compound; space group; case; functional; result
Pb4S2SeTe; P4mm; -; r2SCAN meta-GGA; hole mass (harmonic mean over directions) 0.346 m_e
In2Al3AsBi4; R3m; on the lattice of In2Al3AsSb4; HSE06 hybrid DFT; theoretical band gap 0.00 eV